When ThCr2Si2-type TlCo2Se2 (space group I4/mmm) is calculated with DFT (r2SCAN), the gain of the lowest order found, collinear or not, over the try's own is 0.0 meV per magnetic atom, the gain of a non-collinear order with the crystal held is 0.0 meV per magnetic atom, the gain of a non-collinear order over the lowest collinear one is 0.0 meV per magnetic atom, the gain of a non-coplanar order over the lowest flat or collinear one is 0.0 meV per magnetic atom, the lead of the lowest order, collinear or not, over parallel spins is 9 meV per magnetic atom and the magnetisation with spins free to turn is 0.00 T. When LaYAl2O6 (space group C2/c) (no spin) is calculated with DFT-PBE, the density is 4.58 g/cm³ and the cohesive energy is 6.68 eV/atom.